DFT results

Compound	Case	Theory	Remark	Result
decomposition SiH3F* → SiH3* + F* over Si-terminated PtSi(011), indexed with b < a < c	-	harmonic transition-state theory on rev-vdW-DF2	this method missed its lab check on barriers	log10 of the forward rate constant in s⁻¹ at 200 °C 5.7; log10 of the forward rate constant in s⁻¹ at 300 °C 6.7; log10 of the forward rate constant in s⁻¹ at 400 °C 7.4; log10 of the reverse rate constant in s⁻¹ at 300 °C, per site at unit coverages -4.2; log10 of the reaction probability per gas-surface collision at 300 °C -6.0
H abstraction from adsorbed cyclo[C(CH2CH3)(SiH3)CHCHCHCH] giving adsorbed cyclo[C(CH2CH3)(SiH2)CHCHCHCH] and adsorbed H on Ru/Si-terminated CsCl-type RuSi(110)	-	harmonic transition-state theory on optB88-vdW//rev-vdW-DF2	the same calculation in rev-vdW-DF2 missed its lab check on barriers; it probably has a faster way to split	log10 of the forward rate constant in s⁻¹ at 200 °C 10.8; log10 of the forward rate constant in s⁻¹ at 300 °C 11.2; log10 of the forward rate constant in s⁻¹ at 400 °C 11.6; log10 of the reverse rate constant in s⁻¹ at 300 °C, per site at unit coverages 10.4; log10 of the reaction probability per gas-surface collision at 300 °C 0.0
the reaction H2O* + I* → HI* + OH* on Mo(111)	-	harmonic transition-state theory on RPBE//rev-vdW-DF2	-	common logarithm of the rate constant of the forward reaction in s⁻¹ per site, at 200 °C and unit coverages -3.3; common logarithm of the rate constant of the forward reaction in s⁻¹ per site, at 300 °C and unit coverages -0.6; common logarithm of the rate constant of the forward reaction in s⁻¹ per site, at 400 °C and unit coverages 1.3; log10 of the reverse rate constant in s⁻¹ at 300 °C, per site at unit coverages 12.2
*COOH → *CO2 + *H over W(110)	-	harmonic transition-state theory on rev-vdW-DF2	this method missed its lab check on barriers	log10 of the forward rate constant in s⁻¹ at 200 °C 7.1; log10 of the forward rate constant in s⁻¹ at 300 °C 8.1; log10 of the forward rate constant in s⁻¹ at 400 °C 8.8; log10 of the reverse rate constant in s⁻¹ at 300 °C, per site at unit coverages 0.0
reaction Si2H6* → 2 SiH3* on Si-terminated ZrSi2(021) (axes c < a < b)	-	harmonic transition-state theory on r²SCAN+rVV10//rev-vdW-DF2	the same calculation in rev-vdW-DF2 missed its lab check on barriers; a pose with a barely broken bond is lower; DFT didn't follow the whole path	log10 of the forward rate constant in s⁻¹ at 200 °C 11.4; log10 of the forward rate constant in s⁻¹ at 300 °C 11.6; log10 of the forward rate constant in s⁻¹ at 400 °C 11.7
the reaction CF3C(O)CC(CF3)O* → CF2C(O)CC(CF3)O* + F* on Rh(211)	-	harmonic transition-state theory on rev-vdW-DF2	this method missed its lab check on barriers	log10 of the forward rate constant in s⁻¹ at 200 °C 4.7; log10 of the forward rate constant in s⁻¹ at 300 °C 6.2; log10 of the forward rate constant in s⁻¹ at 400 °C 7.3; log10 of the reverse rate constant in s⁻¹ at 300 °C, per site at unit coverages -2.5
surface reaction RuCl4(ads) + Si(CH3)3(ads) → RuCl3(ads) + SiCl(CH3)3(ads) on Ru(0001)	-	harmonic transition-state theory on optB88-vdW//rev-vdW-DF2	the same calculation in rev-vdW-DF2 missed its lab check on barriers; close to its periodic image, so may depend on the cell's size; the barrier may be too low, as DFT didn't follow the whole path; only an estimate, as no saddle converged	common logarithm of the rate constant of the forward reaction in s⁻¹ per site, at 200 °C and unit coverages -8.7; common logarithm of the rate constant of the forward reaction in s⁻¹ per site, at 300 °C and unit coverages -4.4; common logarithm of the rate constant of the forward reaction in s⁻¹ per site, at 400 °C and unit coverages -1.3; log10 of the reverse rate constant in s⁻¹ at 300 °C, per site at unit coverages 1.6
Ta(NH2)Br2(ads) → Ta(NH2)Br(ads) + Br(ads) on ε-TaN(10-11) (N termination)	-	harmonic transition-state theory on optB88-vdW//rev-vdW-DF2	the same calculation in rev-vdW-DF2 missed its lab check on barriers	log10 of the forward rate constant in s⁻¹ at 200 °C 11.0; log10 of the forward rate constant in s⁻¹ at 300 °C 11.2; log10 of the forward rate constant in s⁻¹ at 400 °C 11.3; log10 of the reverse rate constant in s⁻¹ at 300 °C, per site at unit coverages 6.2
CH3NHC(ads) → CH2NHC(ads) + H(ads) on Si-terminated CoSi2(111)	-	harmonic transition-state theory on rev-vdW-DF2	this method missed its lab check on barriers	log10 of the forward rate constant in s⁻¹ at 200 °C -3.3; log10 of the forward rate constant in s⁻¹ at 300 °C -0.7; log10 of the forward rate constant in s⁻¹ at 400 °C 1.2; log10 of the reverse rate constant in s⁻¹ at 300 °C, per site at unit coverages 0.3
HCN(ads) → CH(ads) + N(ads) on Si-terminated NbSi2(10-12)	-	harmonic transition-state theory on r²SCAN+rVV10//rev-vdW-DF2	the same calculation in rev-vdW-DF2 missed its lab check on barriers; the barrier may be far too high, as the path may not begin at the reactant's lowest pose	log10 of the forward rate constant in s⁻¹ at 200 °C 2.8; log10 of the forward rate constant in s⁻¹ at 300 °C 4.7; log10 of the forward rate constant in s⁻¹ at 400 °C 6.0; log10 of the reaction probability per gas-surface collision at 300 °C 0.0
bimolecular step Ti(N(CH3)2)2Cl2(ad) + AlH3(ad) → Ti(N(CH3)2)2Cl(ad) + AlH3Cl(ad) on the Al-terminated γ-TiAl(110) slab	-	harmonic transition-state theory on optB88-vdW//rev-vdW-DF2	the same calculation in rev-vdW-DF2 missed its lab check on barriers; further bonds break past the saddle	common logarithm of the rate constant of the forward reaction in s⁻¹ per site, at 200 °C and unit coverages 3.0; common logarithm of the rate constant of the forward reaction in s⁻¹ per site, at 300 °C and unit coverages 4.7; common logarithm of the rate constant of the forward reaction in s⁻¹ per site, at 400 °C and unit coverages 5.9
decomposition of adsorbed CHOH to adsorbed CH and adsorbed OH on the Ir(111) surface	-	harmonic transition-state theory on RPBE//rev-vdW-DF2	-	log10 of the forward rate constant in s⁻¹ at 200 °C 4.5; log10 of the forward rate constant in s⁻¹ at 300 °C 5.9; log10 of the forward rate constant in s⁻¹ at 400 °C 6.8; log10 of the reverse rate constant in s⁻¹ at 300 °C, per site at unit coverages 5.7
Al(CH3)2BrCl(ads) → Al(CH3)2Br(ads) + Cl(ads) on Al-terminated Al3Ti(110)	-	harmonic transition-state theory on RPBE//rev-vdW-DF2	the path may rise further; only an estimate, as no saddle converged; further bonds break past the saddle	log10 of the forward rate constant in s⁻¹ at 200 °C 5.2; log10 of the forward rate constant in s⁻¹ at 300 °C 6.5; log10 of the forward rate constant in s⁻¹ at 400 °C 7.4
reaction CuCl* + Al* → AlCl* + Cu* on Al-terminated θ-CuAl2(001) precovered with 15.7 Al per nm²	1.46 nm² of surface per periodic cell	harmonic transition-state theory on r²SCAN+rVV10//rev-vdW-DF2	the same calculation in rev-vdW-DF2 missed its lab check on clean surfaces' barriers; the surface itself rearranges; an adsorbed state may be short-lived; it may split as it lands; the barrier may be too low, as DFT didn't follow the whole path; only an estimate, as no saddle converged	common logarithm of the rate constant of the forward reaction in s⁻¹ per site, at 200 °C and unit coverages 9.2; common logarithm of the rate constant of the forward reaction in s⁻¹ per site, at 300 °C and unit coverages 9.8; common logarithm of the rate constant of the forward reaction in s⁻¹ per site, at 400 °C and unit coverages 10.2
reaction SiH3N(CH3)2* → SiH2N(CH3)2* + H* on Ni-terminated δ-Ni2Si(100) (axes b < a < c) precovered with 1.3 iPr-amd per nm²	1.57 nm² cell, iPr-amd: N,N'-diisopropylacetamidinate	harmonic transition-state theory on rev-vdW-DF2	this method missed its lab check on clean surfaces' barriers; the surface itself rearranges; the layer rearranges into a higher form than its reference, and a lower one may exist; may be too fast, as any rise to the separated fragments isn't counted	log10 of the forward rate constant in s⁻¹ at 200 °C 10.0; log10 of the forward rate constant in s⁻¹ at 300 °C 10.4; log10 of the forward rate constant in s⁻¹ at 400 °C 10.6
the reaction AlFI* → AlF* + I* on Al-terminated Al3Ta(110)	-	harmonic transition-state theory on RPBE//rev-vdW-DF2	the saddle has no imaginary mode on a rigid slab	log10 of the forward rate constant in s⁻¹ at 200 °C 7.7; log10 of the forward rate constant in s⁻¹ at 300 °C 8.7; log10 of the forward rate constant in s⁻¹ at 400 °C 9.4; log10 of the reverse rate constant in s⁻¹ at 300 °C, per site at unit coverages 10.0
C2H4(a) → 2 CH2(a) over Pt(111)	-	harmonic transition-state theory on RPBE//rev-vdW-DF2	-	log10 of the forward rate constant in s⁻¹ at 200 °C -8.7; log10 of the forward rate constant in s⁻¹ at 300 °C -4.9; log10 of the forward rate constant in s⁻¹ at 400 °C -2.2; log10 of the reverse rate constant in s⁻¹ at 300 °C, per site at unit coverages 0.6; log10 of the reaction probability per gas-surface collision at 300 °C -16.0
reaction Si2H6* → 2 SiH3* on Mo/Si-terminated tetragonal MoSi2(110)	-	harmonic transition-state theory on r²SCAN+rVV10//rev-vdW-DF2	the same calculation in rev-vdW-DF2 missed its lab check on barriers; an adsorbate has partly split; it probably has a faster way to split	log10 of the forward rate constant in s⁻¹ at 200 °C 7.6; log10 of the forward rate constant in s⁻¹ at 300 °C 8.4; log10 of the forward rate constant in s⁻¹ at 400 °C 9.0
the reaction Al(acac)Cl* → Al(acac)* + Cl* on Al/Ni-terminated NiAl(110)	acac: acetylacetonate	harmonic transition-state theory on optB88-vdW//rev-vdW-DF2	the same calculation in rev-vdW-DF2 missed its lab check on barriers	log10 of the forward rate constant in s⁻¹ at 200 °C 5.3; log10 of the forward rate constant in s⁻¹ at 300 °C 6.8; log10 of the forward rate constant in s⁻¹ at 400 °C 7.8; log10 of the reverse rate constant in s⁻¹ at 300 °C, per site at unit coverages 13.1
the reaction CH3C(N)CH2O* → CH3C(CH2)N* + O* on Cu(111)	-	harmonic transition-state theory on r²SCAN+rVV10//rev-vdW-DF2	the same calculation in rev-vdW-DF2 missed its lab check on barriers	log10 of the forward rate constant in s⁻¹ at 200 °C -0.1; log10 of the forward rate constant in s⁻¹ at 300 °C 2.1; log10 of the forward rate constant in s⁻¹ at 400 °C 3.7; log10 of the reverse rate constant in s⁻¹ at 300 °C, per site at unit coverages 5.6
the reaction SiClCH3* → CH3* + SiCl* on Si-terminated C49-TiSi2(021) (axes a < c < b)	-	harmonic transition-state theory on RPBE//rev-vdW-DF2	-	log10 of the forward rate constant in s⁻¹ at 200 °C -0.7; log10 of the forward rate constant in s⁻¹ at 300 °C 1.6; log10 of the forward rate constant in s⁻¹ at 400 °C 3.2; log10 of the reverse rate constant in s⁻¹ at 300 °C, per site at unit coverages -1.1
splitting of Co(CO)2* into Co(CO)* + CO* on the mixed cobalt/silicon-terminated CoSi(100) surface	-	harmonic transition-state theory on optB88-vdW//rev-vdW-DF2	the same calculation in rev-vdW-DF2 missed its lab check on barriers; no saddle was found on the path	log10 of the forward rate constant in s⁻¹ at 200 °C 9.5; log10 of the forward rate constant in s⁻¹ at 300 °C 10.3; log10 of the forward rate constant in s⁻¹ at 400 °C 10.8; log10 of the reverse rate constant in s⁻¹ at 300 °C, per site at unit coverages 11.0
*SiF2N(CH3)2 → *N(CH3)2 + *SiF2 on the Si-terminated (111) facet of NiSi2	-	harmonic transition-state theory on r²SCAN+rVV10//rev-vdW-DF2	the same calculation in rev-vdW-DF2 missed its lab check on barriers	log10 of the forward rate constant in s⁻¹ at 200 °C 6.8; log10 of the forward rate constant in s⁻¹ at 300 °C 7.9; log10 of the forward rate constant in s⁻¹ at 400 °C 8.7; log10 of the reverse rate constant in s⁻¹ at 300 °C, per site at unit coverages 10.0
*ZnCl2 → *ZnCl + *Cl over Co(0001)	-	harmonic transition-state theory on RPBE//rev-vdW-DF2	the saddle is mainly another motion than the bond's breaking; further bonds break past the saddle	log10 of the forward rate constant in s⁻¹ at 200 °C 11.5; log10 of the forward rate constant in s⁻¹ at 300 °C 11.7; log10 of the forward rate constant in s⁻¹ at 400 °C 11.7; log10 of the reverse rate constant in s⁻¹ at 300 °C, per site at unit coverages 4.8; log10 of the reaction probability per gas-surface collision at 300 °C -0.1